compound, system, functional, remark, result
"Pca2₁ HfO₂ with 6.25% La on cation sites, compensated by vacancies on 1.56% of O sites", "(111) epitaxial film, +1% biaxial strain, alloy modeled by one Hf₃₀La₂O₆₃ SQS", PBEsol, not checked against measurements, lattice constant a 5.278 Å; lattice constant b 5.066 Å; lattice constant c 5.107 Å
elemental silicon-I, "Ti interstitial, defect charge +2, total spin 1, approximate point group C3v", PBEsol on HSE06 geometries, -, net spin on all the Si atoms 1.08 electrons; net spin on all the Ti atoms 0.92 electrons